C6H6 adsorbed on a-Si₃N₄ with 4.3 NH₂/nm² and 4.3 NH/nm² (cell footprint 1.16 nm², gas pressure set to 10 Pa) was studied in transition-state theory on optB88-vdW//r²SCAN+rVV10 (remark: not checked against measurements; one patch of a glass that a learned potential made; the slab has a lower form), where its log10(θ) at adsorption-desorption equilibrium for the intact molecule, 250 °C, reactions ignored equals -5.8.

Within transition-state theory on HSE06-D3(BJ)//r²SCAN+rVV10, 1-hexene adsorbed on amorphous SiO₂ film surface with an areal OH density of 4.1/nm² (cell footprint 1.45 nm², gas pressure set to 10 Pa) (remark: not checked against measurements; one patch of a glass that a learned potential made; the slab has a lower form) is found to have a log10(θ) at adsorption-desorption equilibrium for the intact molecule, 250 °C, reactions ignored of -6.1.

MoCl5 adsorbed on a full inhibitor layer of trimethoxy(phenyl)silane (bound by SiPh(OMe)3 → SiC9H13O3* + ½ H2; 1.3 per nm²), less one molecule per cell, on bare Mo(110) (1.54 nm² cell, gas at 10 Pa) was studied in transition-state theory on optB88-vdW//r²SCAN+rVV10 (remark: not checked against measurements; a better pose may have been missed; the adsorbed precursor is ionized, so this holds only at about one per cell; with estimated vibrations), where its log10(θ) at adsorption-desorption equilibrium for the intact molecule, 400 °C, reactions ignored equals -4.9.

GeH4 adsorbed on amorphous Al₂O₃ film surface with an areal OH density of 7.2/nm² (cell footprint 1.11 nm², gas pressure set to 10 Pa) was studied in transition-state theory on r²SCAN+rVV10 (remark: not checked against measurements; includes a surface proton's move; one patch of a glass that a learned potential made; the slab has a lower form), where its log10(θ) at adsorption-desorption equilibrium for the intact molecule, 250 °C, reactions ignored equals -7.2.